compound & space group & case & functional & (PF/τ)_max (300 K, abs(S) ≥ 100 μV/K) [×10¹⁰ W/(m K² s)] & (PF/τ)_max (600 K, abs(S) ≥ 100 μV/K) [×10¹⁰ W/(m K² s)] \\
\hline
CuNdOTe & P4/nmm & mobile holes (h⁺) & r2SCAN with spin–orbit coupling & 4.8 & 17 \\